Simulation summary

* Fe2 Sn2 Y1 (I4/mmm), in the unit cell of YPd2Sn2: v2-sregTM DOS within ~0.2 eV of EF 0.861 states/eV per atom, electron spin polarization in an energy window around EF -56.54 %, maximum spin magnetic moment on a single atom 2.631 μ_B
* Ruddlesden-Popper Ba2ZrO4, sheared by +1.5% between the [001] and [100] axes: DFT-r2SCAN strain energy per atom 0.547 meV/atom, shearing stress 0.681 GPa